First-principles data

Within transition-state theory with Eckart tunneling on PW6B95-D3(BJ)//ωB97X-D3(BJ), the gas-phase reaction RuCp2 + Si(CH3)(OSiH3)3 → Ru(CH3)Cp + Si(OSiH3)3(cyclo[CHCHCHCHCH]) (second reactant: a molecular model of a methyl; surface modeled: a low-k organosilicate) (remark: not checked against measurements; another of the model's groups binds in the highest saddle, which may lie too low; part of the path wasn't followed, so the barrier may be higher) is found to have a log10 k at 100 °C (high-pressure limit, k in cm³ molecule⁻¹ s⁻¹) of -63.1, a log10 k at 200 °C (high-pressure limit, k in cm³ molecule⁻¹ s⁻¹) of -53.2, a log10 k at 300 °C (high-pressure limit, k in cm³ molecule⁻¹ s⁻¹) of -46.7 and a log10 k at 400 °C (high-pressure limit, k in cm³ molecule⁻¹ s⁻¹) of -42.0.
the gas-phase dissociation ScCl2(SMe) → ScCl2 + SMe was studied in B2GP-PLYP-D3(BJ)//ωB97X-D3(BJ) (remark: not checked against measurements), where its bond cleavage energy at 0 K equals 3.88 eV.
Within rev-vdW-DF2, the dissociation of Al(Me-amd)Cl2* to Al(Me-amd)Cl* and Cl* on Al/Rh-terminated RhAl(110) (Me-amd: N,N'-dimethylacetamidinate) (remark: this method puts whole depositions too far uphill) is found to have a reaction energy relative to isolated adsorbed species, without coadsorbate interactions of -0.12 eV.
the gas-phase dissociation SnMe3(Me-amd) → SnMe2(Me-amd) + CH3 (Me-amd: N,N'-dimethylacetamidinato) was studied in ωB97M-V//ωB97X-D3(BJ) (remark: not checked against measurements), where its bond cleavage energy at 0 K equals 2.92 eV.
Within GGA-PBEsol, CsCl-type Mg0.5Hg0.5 (r2SCAN-optimized geometry) is found to have a Sharvin conductance per unit area through the (001) plane of 0.917 ×10¹⁵ S/m², a Sharvin conductance per unit area through the (110) plane of 0.974 ×10¹⁵ S/m² and a Sharvin conductance per unit area through the (111) plane of 1.01 ×10¹⁵ S/m².
Within DD-PBE0, F_i in a-In-Ga-Zn-O (In:Ga:Zn = 4:1:1) (fluoride when the charge is -1, F bridging In, In and Zn at 2.16, 2.27 and 2.41 Å respectively, Fermi level at the CB minimum, μ_F taken from ½F2) (remark: a learned potential made the glass; not checked against measurements; one site in one model) is found to have an energy of formation for charge state -1 of -3.49 eV.
Within RPA+rSE@PBEsol//r²SCAN+rVV10, EtOH adsorbed on amorphous Si3N4 with 4.3 NH2 and 4.3 NH per nm² (intact molecule, surface coverage 0.86 nm^-2) (remark: not checked against measurements; one small patch, and a learned potential made the glass; the surface is metastable, as it has a lower form) is found to have an adsorbate binding energy E_b (more negative = stronger binding) of -0.79 eV.
Within r²SCAN, titanium (P63/mmc) is found to have a cell length a of 2.939 Å and a cell parameter along the c axis of 4.644 Å.
Within scalar-relativistic Hartree-Fock, the O–I pair (neutral atoms, isolated) (lowest state identified, atoms colliding head-on, vs. initial relative kinetic energy) (remark: not checked against measurements) is found to have an internuclear separation at closest approach for E = 1 eV of 1.660 Å, an internuclear separation at closest approach for E = 3 eV of 1.535 Å, an internuclear separation at closest approach for E = 10 eV of 1.358 Å, an internuclear separation at closest approach for E = 30 eV of 1.172 Å, an internuclear separation at closest approach for E = 100 eV of 0.940 Å and an internuclear separation at closest approach for E = 300 eV of 0.698 Å.
XeF2 on am-SiO2 with a surface OH concentration of 4.1×10¹⁴ cm⁻² (intact molecule, surface coverage 0.69 nm^-2) was studied in HSE06-D3//r²SCAN+rVV10 (remark: the same calculation in r2SCAN+rVV10 missed its lab check; one small patch, and a learned potential made the glass; the surface is metastable, as it has a lower form; at best metastable, as a reacted form is lower in r2SCAN+rVV10), where its adsorbate binding energy E_b (more negative = stronger binding) equals -0.65 eV.
V_O near the a-Al2O3/a-In3GaZn2O8 interface (a-In3GaZn2O8 side, 5.2 Å from interface 2, local coordination 2 In + 2 Zn) was studied in HSE (remark: one site in one model; one charge is only metastable; the glass itself may hold the carrier; a lower structure may be missing; this method missed its lab check; includes rebonding), where its unrelaxed trap level (+1 → +2, initial-state geometry) above the valence band top of amorphous In3GaZn2O8 equals 0.96 eV, its energy gained by relaxing the defect in charge state +2 from the geometry of charge state +1 equals 1.96 eV and its total mass-weighted displacement, +2/+1 equals 13.5 amu^½ Å.
Within ωB97X-D3(BJ), gaseous ZnMe(NSi2H6)⁺ (doublet, cation of: (disilylamido)(methyl)zinc) is found to have a Zn–C distance of 1.913 Å, a Zn–N distance of 1.939 Å and a C-Zn-N bond angle of 180 degrees.
the gas-phase dissociative electron attachment e⁻ + MeOCH2CH2OMe → CH3OCHCH2OCH3 + H⁻ (parent molecule: 1,2-dimethoxyethane) was studied in CCSD(T)//ωB97X-D3(BJ) (remark: not checked against measurements), where its thermochemical reaction threshold ΔE(0 K) equals 3.30 eV.
pseudomorphic Mo/V(100) was studied in r²SCAN+rVV10 (remark: this method missed its lab check on wetting; the slab's magnetism may be an artefact), where its formation energy per atom of monolayer 1 relative to the unstrained bulk metal (negative = wetting) equals 0.27 eV, its differential formation energy per atom of monolayer 2 (reference: unstrained bulk metal) equals 0.20 eV, its differential formation energy per atom of monolayer 3 (reference: unstrained bulk metal) equals 0.25 eV, its surface energy change Δγ at 1 ML, with the film metal referenced to its bulk equals 0.49 J/m², its energy released per atom on forming the first monolayer from free gas-phase atoms (positive if exothermic) equals 5.72 eV and its energy of the substrate-capped first monolayer relative to the uncapped overlayer, per film atom equals -0.34 eV.
Within HSE06-D3(BJ)//r²SCAN+rVV10, the reaction C4H4N* + H* → pyrrole at a full inhibitor layer of pyrrole (bound by pyrrole + OH* → C4H4N* + H2O; 2.7 per nm²) on amorphous Al2O3 surface bearing 7.2 OH groups per nm² (simulation cell cross-section 1.11 nm²) (remark: r2SCAN+rVV10 missed its lab check on layers' densities and losses; one patch of a glass that a learned potential made; the slab has a lower form) is found to have an activation energy E_a of 0.67 eV, a reaction energy before product desorption of -0.06 eV, a ΔE_r (gaseous product desorbed) of 0.63 eV and a gaseous product desorption energy of 0.68 eV.
Within HSE06 on r²SCAN+rVV10 geometries, Ca-doped monoclinic Hf0.5Zr0.5O2 (P21/c) with Ca on 3.12% of cation sites and charge-compensating vacancies on 1.56% of O sites (unstressed, disorder represented by a single Zr16Hf15CaO63 quasirandom cell) (remark: not checked against measurements) is found to have a total energy relative to the ferroelectric orthorhombic phase (Pca21) of -59.7 meV per formula unit.
An O atom (bonded to 2 Ga and 1 Zn; 3.25 Å from the defect) at interstitial H (charge +1; as a hydroxyl; nearest metals Ga at 2.4 Å, Ga at 2.5 Å, Ga at 2.5 Å, Zn at 2.6 Å and Zn at 2.7 Å) in amorphous GaZnO_x (Ga/Zn = 1/1) was studied in r²SCAN (remark: such values missed their lab check; a learned potential made the glass), where its oxygen-17 quadrupolar coupling C_Q equals 6.41 MHz and its asymmetry η_Q of the quadrupole coupling tensor equals 0.44.
Within HSE06 on r²SCAN geometries, a Zn atom (bonded to 3 O; 2.39 Å from the defect) at interstitial H (charge +1; as a hydroxyl; nearest metals Ga at 2.2 Å, Zn at 2.3 Å, Zn at 2.4 Å, In at 3.1 Å and Ga at 3.1 Å) in amorphous InGaZnO4 with a low mass density of 4.75 g cm⁻³ (remark: such values missed their lab check; a learned potential made the glass; includes a lasting rearrangement of the glass) is found to have a ⁶⁷Zn quadrupolar coupling constant C_Q of 40.9 MHz.
the gas-phase reaction BBr3 + H2S → BBr2(SH) + HBr was studied in r²SCAN-D4//PBE0-D3(BJ) (remark: not checked against measurements; the barrier from the reactants' complex may be much higher), where its one-step activation enthalpy at 298 K relative to the separated reactants equals 49.7 kJ mol⁻¹.
Cr incorporated on the Ti sublattice in anatase titania (ground-state configuration in each charge state) was studied in DD-r²SCAN (remark: the supercell may bias an open shell's anisotropy; not checked against measurements), where its algebraically smallest eigenvalue of P_ij, the elastic dipole tensor, in the +1 charge state with E_F at the valence-band edge (positive if the crystal expands) equals -5.8 eV, its middle eigenvalue of the elastic dipole tensor, charge state +1, E_F at the valence band maximum (positive for lattice expansion) equals -1.1 eV and its largest principal elastic dipole component, q = +1, Fermi level referenced to and set at the VBM (positive sign for lattice dilation) equals -0.4 eV.
the V–Rh pair (neutral atoms, isolated) (state: lowest found, energy reference: free atoms) was studied in scalar-relativistic CCSD(T) (remark: not checked against measurements; less sure, as one determinant describes the pair poorly), where its E_int at R = 0.6 Å equals 972.7 eV, its E_int at R = 1.4 Å equals 8.569 eV, its E_int at R = 1.5 Å equals 2.711 eV, its E_int at R = 1.6 Å equals -0.577 eV and its E_int at R = 1.8 Å equals -3.125 eV.
Within transition-state theory with Eckart tunneling on ωB97M-V//ωB97X-D3(BJ), the gas-phase protolysis NbCl5 + CH3CH(CH3)OH → Nb(CH3CH(CH3)O)Cl4 + HCl (remark: this method missed its lab check on rates; overstated, as the saddle lies below the reactants) is found to have a log10 k at 100 °C (high-pressure limit, k in cm³ molecule⁻¹ s⁻¹) of -13.7, a log10 k at 200 °C (high-pressure limit, k in cm³ molecule⁻¹ s⁻¹) of -14.0, a log10 k at 300 °C (high-pressure limit, k in cm³ molecule⁻¹ s⁻¹) of -14.2 and a log10 k at 400 °C (high-pressure limit, k in cm³ molecule⁻¹ s⁻¹) of -14.3.
One Ne atom in low-k organosilicate glass (SiCOH) with a 1:3 CH3:Si ratio (Si30C10O55H30 supercell) (transition state with closest guest–host pair Ne···H at 2.22 Å, in one cell's bottleneck centred 2.05 Å from the nearest atom of the glass without the guest) was studied in r²SCAN+rVV10 (remark: the glass is a bond-switching model), where its rigid-host harmonic ω_max of the guest equals 120 cm-1 and its 2nd highest guest harmonic frequency in the frozen-host approximation equals 60 cm-1.
Within GGA-PBEsol, the band of the antisymmetric C-H stretch of CH3 bonded to Si (2 modes per cell) at the reacting site after the step SiH3CH3(g) → SiH2CH3* + H* (at two bonded surface atoms (bare Si and bare Si)) on H/Si(110) (H-capped everywhere but the reacting site) (supercell cross-section 1.3 nm²) (remark: not checked against measurements; the product may have lower forms; rough, from few k-points) is found to have an integrated IR absorption intensity per cell, summed over both in-plane polarisations of 2.3 km/mol.
the 4H polytype of SiC (P6₃mc) with arsenic substituted for 2.78% of its carbon atoms (1.3×10²¹ dopants per cm³) (periodic supercell, dopant charge state q = 0, h site next to 4 Si, undoped r2SCAN cell parameters, site point group 3m, SOC not included) was studied in TASK on r²SCAN geometries (remark: not checked against measurements), where its calculated energy gap of the pure host crystal equals 2.955 eV.
Within rev-vdW-DF2, substitutional Mg at the Co site 0.7 Å below the Si-terminated CoSi2(111) surface (Mg shifts off the site during geometry optimization) (remark: this method missed its lab check on pure metals; the thin clean slab is slightly more stable with its upper planes slid) is found to have a Mg-for-Co substitutional energy E_subst (reference states: pure solid Mg, pure ferromagnetic solid Co) of 1.11 eV.
Within rev-vdW-DF2 on r²SCAN+rVV10 geometries, one Mg atom on a free-standing pristine PtSe2 monolayer with the octahedral 1T structure (remark: not checked against measurements; may not be converged) is found to have a cross-layer diffusion barrier from the global-minimum site of 1.87 eV.
Within rev-vdW-DF2, the reaction Al(acac)(CH3)* → Al(CH3)* + acac* on Cu(111) (acac: acetylacetonate) (remark: this method missed its lab check) is found to have an E_TS − E_IS, with the adsorbed reactant as initial state of 1.98 eV.
Within r²SCAN+rVV10, a surface Hf atom (bonded to 6 O, and to N of the adsorbate; 0.8 Å below the adsorbate-free surface's top heavy atom; one of 2 alike) beside intact adsorbed Hf(NMe2)4 on clean (-111) face of HfO2 in the monoclinic phase (adsorbed at a surface density of 0.76 × 10¹⁴ per cm²) is found to have a min. Hf-O bond distance of 2.06 Å, a length of the longest hafnium–oxygen bond of 2.37 Å and a bond length between surface Hf and adsorbate N of 2.28 Å.
Within HSE06 on r²SCAN geometries, a Ga atom (bonded to 5 O at 1.86 to 2.12 Å) in a-In–Ga–Zn–O with cation ratio In:Ga:Zn = 2:3:1 (pristine, quenched model 1) (remark: such values missed their lab check; a learned potential made the glass) is found to have a C_Q(⁷¹Ga) of 10.1 MHz.
H loss from SiH3CH3* to give SiH2CH3* and H* on the Si-terminated (112) facet of tetragonal-phase MoSi2 already carrying 14.5 F adatoms per nm² (cell cross-section 1.24 nm^2) was studied in harmonic transition-state theory on r²SCAN+rVV10//rev-vdW-DF2 (remark: the same calculation in rev-vdW-DF2 missed its lab check on clean surfaces' barriers; the surface itself rearranges; the layer has a lower arrangement that the search missed; the layer rearranges into a higher form than its reference, and a lower one may exist; may include a further rebuilding of the surface), where its log10(k_f/s⁻¹) at 200 °C equals 3.2, its log10(k_f/s⁻¹) at 300 °C equals 4.6, its log10(k_f/s⁻¹) at 400 °C equals 5.6 and its log10 of the reverse rate coefficient in s⁻¹ per surface site at 300 °C, for unit coverages of the reacting species equals 6.0.
C2H4O2 binding to [TiO(H2O)5]²⁺ in water (giving [TiO(C2H4O2)(H2O)4]²⁺ + H2O) (ligand, in any protonation state: acetate) was studied in ωB97M-V/SMD//B3LYP-D4 with 12 explicit outer waters (remark: not checked against measurements, and ωB97M-V/SMD's mean absolute error on binding constants is 1.8 log units), where its log K_eq at 25 °C equals -0.6 and its standard Gibbs energy of reaction (Δ_rG°) at 25 °C equals 3.7 kJ mol⁻¹.